Calculated properties

Sc₃CuGe₃ (C2/m)
functional: r2SCAN+rVV10
compression modulus: 105 GPa